Q: What does a dielectric-dependent hybrid + spin-orbit coupling give for β-Al$_{0.25}$Ga$_{1.75}$O$_{3}$/β-AlGaO$_{3}$, strained to β-AlGaO$_{3}$ (001) (remark: this method failed a lab check: barrier for holes)?
A: The ΔE$_{v}$ (β-Al$_{0.25}$Ga$_{1.75}$O$_{3}$ relative to β-AlGaO$_{3}$) is 0.110 eV.

Q: What does a dielectric-dependent hybrid + spin-orbit coupling give for BaSnO$_{3}$/LaLuO$_{3}$, strained to LaLuO$_{3}$ (001)?
A: The ΔE$_{v}$ (BaSnO$_{3}$ relative to LaLuO$_{3}$) is -0.767 eV, the calculated bandgap of BaSnO$_{3}$ is 2.752 eV and the calculated bandgap of LaLuO$_{3}$ is 6.562 eV.

Task: estimate the a dielectric-dependent hybrid + spin-orbit coupling result for La$_{0.5}$Bi$_{0.5}$Ga$_{0.75}$In$_{0.25}$O$_{3}$/AgTaO$_{3}$, strained to LSAT (001).
Answer: ΔE$_{v}$ (La$_{0.5}$Bi$_{0.5}$Ga$_{0.75}$In$_{0.25}$O$_{3}$ relative to AgTaO$_{3}$) -0.103 eV, calculated bandgap of La$_{0.5}$Bi$_{0.5}$Ga$_{0.75}$In$_{0.25}$O$_{3}$ 3.984 eV and calculated bandgap of AgTaO$_{3}$ 3.065 eV

Q: What does a dielectric-dependent hybrid + spin-orbit coupling give for LaScO3/Ba0.5Sr0.5TiO3 on Ba0.5Sr0.5TiO3(001)?
A: The ΔE$_{v}$ (LaScO$_{3}$ relative to Ba$_{0.5}$Sr$_{0.5}$TiO$_{3}$) is -0.218 eV, the calculated bandgap of LaScO$_{3}$ is 6.211 eV and the calculated bandgap of Ba$_{0.5}$Sr$_{0.5}$TiO$_{3}$ is 3.286 eV.

Task: estimate the HSE06 + spin-orbit coupling result for GaN/AlN, strained to AlN (0001) (remark: this method failed a lab check: barrier for holes).
Answer: ΔE$_{v}$ (GaN relative to AlN) 0.894 eV
When the interface of GaN with AlN is measured, the valence band offset is 0.8 eV (GaN's edge is the higher, ECR MBE film, in situ XPS).

Q: What does a dielectric-dependent hybrid + spin-orbit coupling give for Na$_{0.5}$Ag$_{0.5}$NbO$_{3}$/KTa$_{0.75}$Nb$_{0.25}$O$_{3}$, strained to Na$_{0.5}$Ag$_{0.5}$NbO$_{3}$ (001)?
A: The ΔE$_{v}$ (Na$_{0.5}$Ag$_{0.5}$NbO$_{3}$ relative to KTa$_{0.75}$Nb$_{0.25}$O$_{3}$) is 0.877 eV, the calculated bandgap of Na$_{0.5}$Ag$_{0.5}$NbO$_{3}$ is 2.486 eV and the calculated bandgap of KTa$_{0.75}$Nb$_{0.25}$O$_{3}$ is 3.552 eV.

Q: What does HSE06 + spin-orbit coupling give for ZnS0.0625Te0.9375/InP0.875Sb0.125 on CdS0.5625Se0.4375(110)?
A: The ΔE$_{v}$ (ZnS$_{0.0625}$Te$_{0.9375}$ relative to InP$_{0.875}$Sb$_{0.125}$) is 0.082 eV, the calculated bandgap of ZnS$_{0.0625}$Te$_{0.9375}$ is 1.954 eV and the calculated bandgap of InP$_{0.875}$Sb$_{0.125}$ is 0.897 eV.

Q: What does a dielectric-dependent hybrid + spin-orbit coupling give for LaAl$_{0.75}$Sc$_{0.25}$O$_{3}$/Ba$_{0.5}$Sr$_{0.5}$GeO$_{3}$, strained to SrTiO$_{3}$ (001)?
A: The ΔE$_{v}$ (LaAl$_{0.75}$Sc$_{0.25}$O$_{3}$ relative to Ba$_{0.5}$Sr$_{0.5}$GeO$_{3}$) is -0.031 eV, the calculated bandgap of LaAl$_{0.75}$Sc$_{0.25}$O$_{3}$ is 6.115 eV and the calculated bandgap of Ba$_{0.5}$Sr$_{0.5}$GeO$_{3}$ is 1.416 eV.

Task: estimate the HSE06 + spin-orbit coupling result for In$_{0.125}$Al$_{0.875}$N/Al$_{0.4375}$Ga$_{0.5625}$N, strained to AlN (0001) (remark: this method failed a lab check: barrier for holes).
Answer: ΔE$_{v}$ (In$_{0.125}$Al$_{0.875}$N relative to Al$_{0.4375}$Ga$_{0.5625}$N) -0.143 eV

Task: estimate the a dielectric-dependent hybrid + spin-orbit coupling result for LaAl$_{0.25}$Sc$_{0.75}$O$_{3}$/Sr$_{0.5}$Pb$_{0.5}$HfO$_{3}$, strained to Sr$_{0.5}$Pb$_{0.5}$HfO$_{3}$ (001).
Answer: ΔE$_{v}$ (LaAl$_{0.25}$Sc$_{0.75}$O$_{3}$ relative to Sr$_{0.5}$Pb$_{0.5}$HfO$_{3}$) -0.703 eV, calculated bandgap of LaAl$_{0.25}$Sc$_{0.75}$O$_{3}$ 6.168 eV and calculated bandgap of Sr$_{0.5}$Pb$_{0.5}$HfO$_{3}$ 4.271 eV

Q: What does HSE06 + spin-orbit coupling give for Hg$_{0.1875}$Cd$_{0.8125}$Se$_{0.875}$Te$_{0.125}$/Al$_{0.8125}$Ga$_{0.1875}$Sb, strained to GaSb (110)?
A: The ΔE$_{v}$ (Hg$_{0.1875}$Cd$_{0.8125}$Se$_{0.875}$Te$_{0.125}$ relative to Al$_{0.8125}$Ga$_{0.1875}$Sb) is -0.934 eV, the calculated bandgap of Hg$_{0.1875}$Cd$_{0.8125}$Se$_{0.875}$Te$_{0.125}$ is 0.912 eV and the calculated bandgap of Al$_{0.8125}$Ga$_{0.1875}$Sb is 1.359 eV.

Q: What does HSE06 + spin-orbit coupling give for GaSb/In$_{0.6875}$Al$_{0.25}$Ga$_{0.0625}$P$_{0.375}$Sb$_{0.625}$, strained to InAs (110)?
A: The ΔE$_{v}$ (GaSb relative to In$_{0.6875}$Al$_{0.25}$Ga$_{0.0625}$P$_{0.375}$Sb$_{0.625}$) is 0.328 eV and the calculated bandgap of GaSb is 0.619 eV.